* short-circuited Mo(110)/Hf₀.₅Zr₀.₅O₂(001)/Mo(110) capacitor with a polar Pca2_1 film, 8 cation planes thick, ordered alloy, bcc Mo strained to fit the film, abrupt single-domain model, polarization counted from cubic fluorite, with Sc in place of all the outermost cations and 1/2 O removed for each outermost cation at its top interface, polarized away from the top interface, planes counted from the interface that the polarization points away from: r2SCAN+rVV10 (remark: not checked against measurements) mean cation Bader charge in cation plane 7 2.66 e, mean cation Bader charge in cation plane 8 2.30 e
* polar o-phase (Pca21) Hf₀.₅Zr₀.₅O₂(001) with RuAl(110) top and bottom contacts shorted together, 8 cation planes thick, ordered alloy, CsCl-type RuAl strained to fit the film, abrupt single-domain model, polarization counted from cubic fluorite, with 1 O removed for each outermost cation at its top interface, polarized away from the top interface, planes counted from the interface that the polarization points away from: r2SCAN+rVV10 (remark: not checked against measurements) mean cation Bader charge in cation plane 7 2.66 e, mean cation Bader charge in cation plane 8 2.34 e
* shorted thin-film capacitor of wurtzite-structured Al₀.₆₇Sc₀.₃₃N(0001) with Ta-terminated TaN(111) as top and bottom electrodes, 8 cation planes thick, ordered alloy with zigzag chains of the rarer cation, rock-salt TaN strained to fit the film, abrupt single-domain model, polarized from bottom to top, with one N moved from the film's outermost layer into the electrode at the top interface, one per 55 Å², neutral cell, planes counted from the interface that the polarization points away from: r2SCAN+rVV10 (remark: not checked against measurements; the electrode is strained by up to 5.4%; an electrode reconstructed; the defect may be spread over several sites) mean cation Bader charge in cation plane 7 2.09 e, mean cation Bader charge in cation plane 8 1.66 e
* short-circuited Ru(0001)/ZrO₂(001)/Ru(0001) capacitor with a polar Pca2_1 film, 8 cation planes thick, hcp Ru strained to fit the film, abrupt single-domain model, polarization counted from cubic fluorite, polarized from bottom to top, with one O moved from the film's outermost layer into the electrode at the top interface, one per 80 Å², neutral cell, planes counted from the interface that the polarization points away from: r2SCAN+rVV10 (remark: not checked against measurements; the electrode is strained by up to 5.5%) mean cation Bader charge in cation plane 7 2.67 e, mean cation Bader charge in cation plane 8 2.36 e
* shorted thin-film capacitor of wurtzite-structured ZnO(0001) with Ti-terminated TiN(111) as top and bottom electrodes, 8 cation planes thick, rock-salt TiN strained to fit the film, single domain, planes counted from the interface that the polarization points away from: r2SCAN+rVV10 (remark: not checked against measurements; an interface reacted) mean cation Bader charge in cation plane 7 1.14 e, mean cation Bader charge in cation plane 8 0.26 e
* shorted thin-film capacitor of wurtzite-structured Al₀.₆₇Sc₀.₃₃N(0001) with Ti-terminated TiN(111) as top and bottom electrodes, 8 cation planes thick, ordered alloy with zigzag chains of the rarer cation, rock-salt TiN strained to fit the film, abrupt single-domain model, polarized from bottom to top, with one added H atom in the layer of cation plane 2 from the bottom, one per 55 Å², neutral cell, planes counted from the interface that the polarization points away from: r2SCAN+rVV10 (remark: not checked against measurements; the electrode is strained by up to 5.6%) mean cation Bader charge in cation plane 7 2.22 e, mean cation Bader charge in cation plane 8 1.74 e